DFT results

the fragmentation of surface-bound Al(C2H5)3 into Al(C2H5)2 and C2H5 adsorbates on Al-terminated Al3Ti(110) after preadsorption of 17.9 × 10¹⁴ Ti atoms/cm² (1.4 nm² surface supercell) was studied in r2SCAN+rVV10//rev-vdW-DF2 (remark: the same calculation in rev-vdW-DF2 missed its lab check on clean surfaces' barriers; may include the slab's own magnetism; the program warned about an electronic state; an adsorbed state may be short-lived; it may split as it lands; no saddle, and the path may rise further), where its energy of the highest point on the proposed path relative to the adsorbed reactant equals 0.03 eV.
W_Ga near the a-SiO2/a-InGaZnO4 interface (model 2) (distance from interface 1 into the amorphous InGaZnO4: 1.8 Å) was studied in HSE06 (remark: one site in one model; shallow levels aren't counted; includes a wider rearrangement of the stack), where its charge state stable throughout the band gap of amorphous InGaZnO4 equals 3 e.
C substituting for Si at the metastable form of the coincidence interface of Si-terminated NiSi2(111) with O-terminated α-quartz SiO2(0001) (1 solute per 0.88 nm², 7:4 surface unit cell match, twist angle 19.1°, SiO2 strain 2.4% and 2.4%) was studied in RPBE (remark: not checked against measurements; an idealized interface, with no sites tried inside the SiO2; the partner has distorted; the clean interface may be only metastable), where its segregation energy from its most stable form, off the lattice sites beside an empty Si site, in bulk NiSi2 (negative if bound) (most stable site) equals -2.17 eV.
the Mo/Si-terminated tetragonal MoSi2(110) surface with one top-plane Si atom replaced by Ag was studied in rev-vdW-DF2 (remark: this method missed its lab check on pure metals), where its Ag_Si defect formation energy with chemical potentials from solid Ag and solid Si equals 0.63 eV.
Within r2SCAN, an O atom (bonded to 1 In and 2 Ga; 2.33 Å from the defect) at interstitial H (charge +1; as a hydroxyl; nearest metals Ga at 2.3 Å, In at 2.4 Å, Ga at 2.5 Å, In at 2.7 Å and Ga at 2.8 Å) in amorphous In-Ga-O with In:Ga = 1:5 (remark: such values missed their lab check; a learned potential made the glass) is found to have a C_Q(¹⁷O) of 5.74 MHz and a quadrupolar asymmetry parameter η_Q of 0.36.
Within r2SCAN, a Zn atom (bonded to 4 O; 1.72 Å from the defect) at an O vacancy (charge +2; the missing O was bonded to 1 Ga and 3 Zn; nearest metals Zn at 1.7 Å, Zn at 2.4 Å, Ga at 2.4 Å, Zn at 3.0 Å and Ga at 3.3 Å) in amorphous In-Ga-Zn-O (In:Ga:Zn = 1:1:2) (remark: such values missed their lab check; a learned potential made the glass; includes a lasting rearrangement of the glass) is found to have a C_Q (e²qQ/h) of ⁶⁷Zn of -18.7 MHz and a quadrupolar asymmetry parameter η_Q of 0.80.
The B-H pair (B_In–H_i) in zinc-blende InP (charge 0, spin 1/2, about C3v symmetry, nucleus: P with 1 H at 1.94 Å and 3 In at 2.54 Å, with the most spin) was studied in r2SCAN on HSE06 geometries (remark: this charge is never the stable one), where its ∫(ρ↑ − ρ↓) dV over the atom's Voronoi cell equals 0.516 electrons.
Within r2SCAN, heavily titanium-doped GaN (P63mc, 2.78% of the gallium replaced, 1.2×10²¹ dopant atoms/cm³) (periodic array of neutral dopants, undoped r2SCAN lattice, site symmetry m, no SOC) (remark: not checked against measurements; another form is close in energy, and other methods may prefer it; dopant states pin the Fermi level, so the carrier count is an estimate) is found to have a band velocity relative to the undoped band's (corrected for the array's band folding, conduction band, at the level that 0.5 electrons per dopant would reach) of 0.96, a spectral weight kept by the unfolded band (conduction band, at the level that 0.5 electrons per dopant would reach) of 94 %, a share of the band on Ti (conduction band, at the level that 0.5 electrons per dopant would reach) of 4.1 % and a share of the band on the replaced atom before doping (conduction band, at the level that 0.5 electrons per dopant would reach) of 1.0 %.
Within DD-PBE0 on HSE06 geometries, the Ge-Te pair (Ge_Si–Te_Si) in diamond cubic Si (charge +1, spin 1/2, about C3v symmetry, nucleus: Si with 4 Si at 2.36 Å, 4.47 Å from the atom with the most spin, mean of 3 alike) (remark: probably depends on the cell's size; sensitive to the k-mesh; the isotropic part lacks core polarization) is found to have a ²⁹Si isotropic hyperfine coupling constant of -15.4 MHz and a ²⁹Si anisotropic HFCC A_aniso (A∥ = A_iso + 2A_aniso) of 0.09 MHz.
the aqueous cleavage of the Si-C bond of SiF3-CH2NH2 (a cluster model of a low-k film, as made or after a plasma) by F⁻ (3 additional explicit H₂O, etchant at 1 mol L⁻¹, associative reaction path) was studied in ωB97M-V/C-PCM//B3LYP-D4 (remark: this method missed its lab check), where its Gibbs energy of activation at 25 °C taken as the largest increase from the reactants or any preceding minimum equals 107.4 kJ mol⁻¹ and its decadic logarithm of the Eyring–Polanyi rate per bond in s⁻¹ at 25 °C with etchant at 1 mol dm⁻³ equals -6.0.
Within r2SCAN molecular dynamics, one impact of a neutral 50 eV Ar atom on hydroxylated monoclinic HfO2(-111), with 2.3 terminal OH, 2.3 bridging OH and 2.3 H2O per nm² (incident along the normal, aimed at a point 0.1 Å from the highest Hf atom, on a line that passes 1.78 Å from O 1.0 Å below the top and 0.10 Å from Hf 2.1 Å below the top, slab at 0 K, at the moment of the greatest force on the projectile) (remark: the pseudopotentials make the closest collision's repulsion too high; the total energy wasn't well conserved; one trajectory, not a mean) is found to have a kinetic energy (KE) of the impinging particle of 0.87 eV.
Ga on As's site near the interface of HfO2 on GaAs(110) (3.1 Å into the GaAs from interface 1, the upper (110) face of GaAs against HfO2, at a site bonded to 4 Ga, Fermi level at the VBM of GaAs, against α-Ga and grey As) was studied in HSE06 (remark: one site in one model; a hybrid's energy for a metal is a doubtful reference; not checked against measurements), where its defect formation energy in charge state +1 equals 1.99 eV, its defect formation energy in charge state 0 equals 2.12 eV, its defect formation energy in charge state -1 equals 2.97 eV and its defect formation energy in charge state -2 equals 3.56 eV.